BiSbTe3 (P2/m), Ag at the Bi position, atomically ordered alloy
functional: DD-RSH-CAM
remark: a further charge may be stable; this method missed its lab check
max. stable charge state q: 0.00 e
lowest stable charge state: -2 e

luzonite Ga3AlAs4 (P-43m), B on As's site, an ordered alloy
functional: HSE06
remark: a further charge may be stable
max. stable charge state q: 0.00 e
lowest stable charge state: -2 e

ordered In0.25Al0.75As (P-43m), K at the Al position, atomically ordered alloy
functional: r²SCAN with HSE06 band edges
remark: a further charge may be stable
max. stable charge state q: 0.00 e
lowest stable charge state: -2 e

ordered ZnSe0.25S0.75 (P-43m), As at the Zn position, atomically ordered alloy
functional: DD-RSH-CAM
max. stable charge state q: 3 e

GaAl3P4 (P-43m), Pt on Al's site, an ordered alloy
functional: r²SCAN with HSE06 band edges
remark: a charge may not be stable
max. stable charge state q: 2 e
lowest stable charge state: -2 e

ordered Mg0.75Cd0.25Te (P-43m), Hf at the Mg position, atomically ordered alloy
functional: HSE06
max. stable charge state q: 2 e
lowest stable charge state: -1 e